LDA predicts that a (123)-oriented surface of Cu5Au6 (space group Immm) has a work function of 5.31 eV.
r2SCAN+rVV10 gives a (310)-oriented surface of Y5Te4Se (space group I4/m) a work function of 2.75 eV.
r2SCAN+rVV10 predicts that a (11-20)-oriented surface of Nd5GaBi3 (space group P63/mcm) has a work function of 3.45 eV.
r2SCAN gives a (3-1-21)-oriented surface of TcFe12 (space group R-3) a work function of 4.05 eV.
r2SCAN predicts that a (114)-oriented surface of La3Cu4Ge4 (space group Immm) has a work function of 3.58 eV.
r2SCAN predicts that a (01-12)-oriented surface of Nb6Fe7 mu phase has a work function of 4.16 eV.
r2SCAN gives a (131)-oriented surface of Nb5Sn (space group Cmmm) a work function of 4.45 eV.
r2SCAN gives a (100)-oriented surface of ZrNiGe2 (space group Pbam) (non-spin-polarized) a work function of 4.51 eV.
r2SCAN predicts that a (111)-oriented surface of MnAl3 (space group I4/mmm) has a work function of 4.25 eV.
r2SCAN gives a (11-20)-oriented surface of FeGa (space group R-3m) a work function of 4.61 eV.
r2SCAN gives the (101) surface of TiBi2 (space group I4/mcm) a work function of 4.09 eV.
r2SCAN+rVV10 gives a (211)-oriented surface of Pd2AuBi (space group P4/mmm) a work function of 4.58 eV.
r2SCAN+rVV10 gives a (010)-oriented surface of Y3N2 (space group C2/m) a work function of 3.23 eV.
r2SCAN gives the (112) surface of Sr4In2N (space group I41/amd) a work function of 2.24 eV.
r2SCAN gives a (110)-oriented surface of LiMg2Ag2 (space group Cmcm) a work function of 3.25 eV.
r2SCAN gives a (21-31)-oriented surface of LaRh3Ga2 (space group P6/mmm) a work function of 4.01 eV.